DFT results

1. Zr5S4 in I4/m: SCAN+rVV10 calculated band-gap energy 0.00 eV
2. GaB2P2Sb in P3m1, (11-20) facet, slab thickness = 9.0 Å: HSE06 hybrid DFT calculated band-gap energy 0.90 eV
3. Zr3GeSi in Cmmm: N12 calculated band-gap energy 0.00 eV
4. CaZnCdTeO6 in R3: WC calculated band-gap energy 1.75 eV